First-principles data

Task: estimate the WC result for tetragonal Cu₅Ag₄ intermetallic (I4/mmm).
Answer: DOS near EF (about ±0.4 eV) 0.275 states/eV per atom

Task: estimate the WC result for a neutral vacant Zn site (6-fold site) in monoclinic LaTi₂Zn₉ intermetallic (C2/m) (supercell size: 36 atoms).
Answer: DOS near EF (about ±0.4 eV) 0.567 states/eV per atom, DOS spin polarization near EF -5.73 %, cell spin magnetic moment 8.069 μB and largest single-site spin moment (m_max) 1.164 μB

Q: What does GFN1-xTB (tight binding) give for neutral Si on the C site (site 6 of 7) in orthorhombic Si₅C₇ (Pmm2) (supercell size: 48 atoms)?
A: The DOS near EF (about ±0.4 eV) is 0.112 states/eV per atom.

Q: What does r²SCAN+SOC give for a neutral vacant Te site in trigonal platinum silver telluride (Pt₂AgTe₃) (P-3m1) (supercell size: 36 atoms) (remark: doubtful: the average over energy may be far from the value at the Fermi level itself, and can even change the other way)?
A: The DOS near EF (about ±0.4 eV) is 0.270 states/eV per atom.

Task: estimate the HISS result for hexagonal cerium nickel boride (CeNi₄B) (P6/mmm).
Answer: DOS near EF (about ±0.4 eV) 0.469 states/eV per atom

Q: What does PBEsol give for orthorhombic titanium germanide (TiGe₂) (Pnma)?
A: The DOS near EF (about ±0.4 eV) is 0.355 states/eV per atom.

Q: What does SCAN give for cubic MgGa₃ intermetallic (Pm-3m) (remark: doubtful)?
A: The DOS near EF (about ±0.4 eV) is 0.389 states/eV per atom.

Q: What does PBEsol give for orthorhombic Fe₂Co₃PtNi₂ intermetallic (Cmmm)?
A: The DOS near EF (about ±0.4 eV) is 0.924 states/eV per atom, the DOS spin polarization near EF is -38.73 %, the Hill shear modulus is 109.9 GPa, the Hill-averaged Young's modulus is 285.1 GPa, the largest single-site spin moment (m_max) is 2.743 μB and the Poisson's ratio (Voigt–Reuss–Hill average) is 0.297.